With rev-vdW-DF2, we obtain for RuOF on the (0001) surface of ruthenium precovered with 5.9 iodine atoms per nm² (slab cell with a surface area of 1.02 nm²) a q_Bader(ads) of -0.62 e, an adsorption-induced work function shift Δφ of 0.67 eV and a highest harmonic vibrational frequency of the adsorbate of 597 1/cm.

Calculations on BF3 adsorbed on Si-CH3-terminated a-SiO2 (4.1 Si-CH3 nm⁻²) (undissociated, 0.69 molecules/nm²) with r²SCAN+rVV10 (remark: one small patch, and a learned potential made the glass; at best metastable, as a reacted form is lower in r2SCAN+rVV10) yield a total Bader charge summed over the adsorbate atoms, net of nuclear charge of -0.05 e and a change in vacuum level on adsorption of 0.11 eV.

Calculations on H adatom on Mo(110) precovered with 10.7 F atoms per nm² (slab cell with a surface area of 1.12 nm²) with rev-vdW-DF2 (remark: the layer has a lower arrangement that the search missed) yield a q_Bader(ads) of -0.39 e, an adsorption-induced work function shift Δφ of 0.17 eV and a highest harmonic vibrational frequency of the adsorbate of 1388 1/cm.

Calculations on adsorption structure of Co(CO)3(NO) on unterminated cubic TaN(100), distorted (undissociated, 0.65 molecules/nm²) with r²SCAN+rVV10 (remark: a lower magnetic state wasn't used; distant slab atoms move, so it may depend on the cell's size; the thin slab distorts; the surface is metastable, as it has a lower form) yield a total Bader charge summed over the adsorbate atoms, net of nuclear charge of -2.70 e and a ΔWF on adsorption of 1.12 eV.

Calculations on H2O2 on clean Ir(111) (undissociated, 0.98 molecules/nm²) with r²SCAN+rVV10 (remark: at best metastable, as a reacted form is lower in r2SCAN+rVV10) yield a total Bader charge summed over the adsorbate atoms, net of nuclear charge of 0.02 e and a ΔWF on adsorption of -0.12 eV.

Calculations on atomic B adsorbed on Al-terminated θ-CuAl2(001) with rev-vdW-DF2 yield a q_Bader(ads) of -2.33 e, a ΔΦ (after minus before adsorption) at one adsorbate per 1.46 nm² of 0.13 eV and a highest harmonic vibrational frequency of the adsorbate of 512 1/cm.

Calculations on HCOOH adsorbed on bare RuO2(110) (coverage 0.85 per nm², intact) with r²SCAN+rVV10 (remark: the slab's magnetism is unchecked; the slab's magnetism is probably much exaggerated; at best metastable, as a reacted form is lower in r2SCAN+rVV10) yield a total Bader charge summed over the adsorbate atoms, net of nuclear charge of 0.08 e, a ΔWF on adsorption of -0.54 eV and an absolute Hirshfeld spin moment of the adsorbate of 0.01 Bohr magnetons.

Calculations on the GeH4/monoclinic HfO2(-111) adsorption system, bare surface (undissociated, 0.76 molecules/nm²) with r²SCAN+rVV10 yield a total Bader charge summed over the adsorbate atoms, net of nuclear charge of 0.04 e and a change in vacuum level on adsorption of -0.34 eV.